formula & symmetry & case & theory & remark & result \\
\hline
double perovskite Ba$_2$NaOsO$_6$ & - & zirconium-on-barium substitution, 1 in 8 & GGA-PBE & doubtful: the result may have an error that comes from the set-up or the analysis & mean distance from the doped site to its 12 nearest neighbours 2.780 Å \\
body-centered tetragonal In & - & substitutional cadmium impurity, 1 in 27 & r²SCAN & - & mean distance from the doped site to its 12 nearest neighbours 3.310 Å; change in volume per atom -0.409 % \\
rhombohedral Ni$_2$Al$_5$ & R$\bar{3}$m, No. 166 & silicon-on-aluminum substitution (site 2 of 3), 1 in 20 & GGA-PBEsol & doubtful: the cell, or its vacuum, may be too small for this result & mean distance from the doped site to its 12 nearest neighbours 2.789 Å \\
cubic SrTiO3 & Pm-3m & Ca substituting for Sr, 1 in 8 & r²SCAN & doubtful: the cell's symmetry or starting geometry may have kept it from a lower structure & mean distance from the doped site to its 12 nearest neighbours 2.742 Å \\